First-principles data

Formula	Case	Functional	Remark	log10(k1/s⁻¹), forward step, T = 200 °C	log10(k1/s⁻¹), forward step, T = 300 °C	log10(k1/s⁻¹), forward step, T = 400 °C	log₁₀(k_−1/s⁻¹), reverse step, per site with θ = 1 for each reacting adsorbate, T = 300 °C
the reaction CHOH* → HCO* + H* on Ru(10-15)	-	harmonic transition-state theory on r2SCAN+rVV10//rev-vdW-DF2	the same calculation in rev-vdW-DF2 missed its lab check on barriers	7.6	8.5	9.2	-1.2
reaction MoO(acac)2* → Mo(acac)2* + O* on Mo(110)	acac: acetylacetonate	harmonic transition-state theory on optB88-vdW//rev-vdW-DF2	the same calculation in rev-vdW-DF2 missed its lab check on barriers	4.1	5.7	6.8	-2.0